Computed values

Pt$_{3}$Ru$_{5}$ (No. 187)
functional: PBEsol
density of states within about 0.2 eV of the Fermi energy: 1.093 states/eV per atom
shear modulus (VRH average): 104.4 GPa
E$_{VRH}$: 282.1 GPa
elastic constant C$_{11}$: 552.1 GPa
elastic constant C$_{12}$: 208.3 GPa
elastic constant C$_{13}$: 203.9 GPa

ordered Hf$_{0.5}$Ti$_{0.5}$Se$_{2}$ (No. 10)
functional: TM
density of states within about 0.2 eV of the Fermi energy: 0.136 states/eV per atom

Sr2Mn2OTe2F2 (I4/mmm)
functional: PBEsol
calculated min. direct gap: 0.711 eV

Al$_{8}$AuPt$_{3}$ (No. 221)
functional: MACE-MPA-0 (machine-learned potential)
cell volume per atom: 17.7 Å³ per atom

IrPSb (No. 14), under biaxial strain of +1.5% in the (001) plane
functional: r2SCAN+SOC
cell volume per atom: 19.1 Å³ per atom

B$_{4}$InN$_{5}$ (No. 119)
functional: SevenNet-l3i5 (machine-learned potential)
cell volume per atom: 7.5 Å³ per atom

Ca$_{2}$IO$_{6}$Sc (No. 146)
functional: PBEsol
calculated band gap: 2.50 eV

F$_{6}$LiTlZr (No. 149)
functional: PBEsol
cell volume per atom: 17.0 Å³ per atom

BeCd3Te3Se (R3m)
functional: BEEF-vdW
formation energy from the elements: -0.43 eV atom⁻¹

magnesium carbodiimide (MgCN$_{2}$) (No. 166), under biaxial strain of -1% in the (11$\bar{2}$0) plane
functional: SevenNet-0 (machine-learned potential)
cell volume per atom: 11.1 Å³ per atom

CoCu$_{2}$ (No. 12)
functional: LDA
density of states within about 0.2 eV of the Fermi energy: 1.014 states/eV per atom
spin polarisation of the electronic states near the Fermi level: -69.09 %
maximum spin magnetic moment on a single atom: 1.447 μ_B

MoNbSi$_{4}$Ti$_{2}$ (No. 25)
functional: HSE06
calculated band gap: 0.00 eV

Ag$_{2}$Al$_{2}$Cu$_{3}$ (No. 12), [001] axis strained uniaxially by -2%
functional: PBEsol
density of states within about 0.2 eV of the Fermi energy: 0.264 states/eV per atom
strain-induced change in total energy: 0.623 meV/atom
longitudinal stress in uniaxial tension (+) or compression (−): -0.454 GPa

Cl$_{5}$Cs$_{2}$Sc (No. 123)
functional: N12-SX
calculated min. direct gap: 5.099 eV

Al$_{2}$CuGaLa (No. 107)
functional: LDA
density of states within about 0.2 eV of the Fermi energy: 0.267 states/eV per atom

CaF$_{4}$Pb (No. 141)
functional: MS0
cell volume per atom: 15.5 Å³ per atom

cadmium metastannate (CdSnO$_{3}$) (No. 63), lattice fixed to that of SrSnO$_{3}$
functional: HSE06
lowest optical phonon frequency at Γ (imaginary shown as negative): -35.97 cm⁻¹

Al$_{3}$Ga$_{3}$S$_{3}$Se$_{2}$Te (No. 157)
functional: MACE-MPA-0+D3(BJ) (machine-learned potential)
K$_{0}$: 21 GPa

Sn3NO4F3 (R3), at 10 GPa
functional: PET-OMAD-S (machine-learned potential)
cell volume per atom: 12.9 Å³ per atom

NiPtSr (No. 74)
functional: r²SCAN
a-axis lattice constant: 5.287 Å
unit-cell parameter b: 5.539 Å
c-axis lattice parameter: 7.482 Å
ρ$_{calc}$: 10.35 g cm⁻³
average distance from each atom to its closest neighbor: 2.802 Å
avg. distance from Sr to its 16 NNs: 3.185 Å

Al$_{4}$N$_{3}$P (No. 156), at 3 GPa
functional: r2SCAN+SOC
density of states within about 0.2 eV of the Fermi energy: 0.035 states/eV per atom

Cu2ZrP2 (P-3m1), +1.5% uniaxial strain along [0001]
functional: MS-PBEl
density of states within about 0.2 eV of the Fermi energy: 0.137 states/eV per atom
strain-induced change in total energy: 1.358 meV/atom
longitudinal stress in uniaxial tension (+) or compression (−): 2.297 GPa

AgAu$_{2}$Cu$_{2}$ (No. 15), under biaxial strain of +1.5% in the (001) plane
functional: PET-OMat-S (machine-learned potential)
strain-induced change in total energy: 2.813 meV/atom
mean in-plane stress σ$_{∥}$ (positive = tensile): 1.859 GPa

Ag2PbSnCl6 (R3)
functional: N12-SX
cell volume per atom: 29.7 Å³ per atom

LuY$_{4}$ (No. 87)
functional: PET-OMAD-S (machine-learned potential)
remark: without LO-TO splitting
highest Γ-point phonon frequency: 129 cm⁻¹

GeK$_{2}$SeTe (No. 11)
functional: r2SCAN+rVV10
formation energy from the elements: -0.87 eV atom⁻¹

BaGa2Te4 (Cccm)
functional: r2SCAN+SOC
cell volume per atom: 36.1 Å³ per atom

Br$_{2}$Cl$_{2}$Cs$_{2}$Sn (No. 139)
functional: r²SCAN
remark: without LO-TO splitting
highest Γ-point phonon frequency: 120 cm⁻¹

CrFe$_{2}$Ir$_{9}$ (No. 164)
functional: TM
net magnetization: 0.62 Bohr magnetons per atom

Nb$_{5}$Pd (No. 65), under biaxial strain of +2% in the (010) plane
functional: PET-OMat-S (machine-learned potential)
cell volume per atom: 18.1 Å³ per atom

AlN$_{4}$ScY$_{2}$ (No. 166)
functional: SCAN
remark: doubtful: it includes the strain energy of another functional's geometry
formation energy from the elements: -1.79 eV atom⁻¹

Al$_{2}$As$_{2}$In$_{3}$P$_{3}$ (No. 160), at 1.5 GPa
functional: r²SCAN
remark: without LO-TO splitting
highest Γ-point phonon frequency: 448 cm⁻¹